According to DFT-PBE, rhombohedral La2NiIr3 (space group R-3m, No. 166) has a mass density of 13.58 g/cm3, an energy relative to competing phases of -16 meV per atom, a cohesive energy of the solid of 6.51 eV per atom and a DOS(EF) of 0.63 per eV per atom.

According to DFT-r2SCAN, tetragonal MnIrGa (space group I-4m2, No. 119) has a mass density of 10.35 g/cm3, an energy relative to competing phases of 116 meV per atom, a cohesive energy of the solid of 4.75 eV per atom and a DOS(EF) of 0.28 per eV per atom.

According to r2SCAN+D4, tetragonal HfTe (space group P4/nmm, No. 129) has a mass density of 10.08 g/cm3, an energy relative to competing phases of 19 meV per atom and a DOS(EF) of 0.54 per eV per atom.

At the r2SCAN+rVV10 level, In3S4 (space group Fd-3m) shows a mass density of 4.72 g/cm3, an energy relative to competing phases of 72 meV per atom, a cohesive energy of the solid of 3.57 eV per atom and a DOS(EF) of 0.31 per eV per atom.

According to DFT-r2SCAN, tetragonal SrPd2H3 (space group I4/mmm, No. 139) has a mass density of 7.08 g/cm3, a cohesive energy of the solid of 3.29 eV per atom and a DOS(EF) of 0.108 per eV per atom.

According to DFT-r2SCAN, cubic PaH2 (space group Fm-3m, No. 225) has a mass density of 10.19 g/cm3, an energy relative to competing phases of 69 meV per atom, a cohesive energy of the solid of 3.95 eV per atom and a DOS(EF) of 0.32 per eV per atom.

At the DFT-PBEsol level, Li2HgCl4 (space group I-42m) shows a mass density of 3.45 g/cm3.

According to DFT-r2SCAN, monoclinic AgAlSiTe4 (space group Pc, No. 7) has a mass density of 5.02 g/cm3, an energy relative to competing phases of 17 meV per atom and a cohesive energy of the solid of 3.17 eV per atom.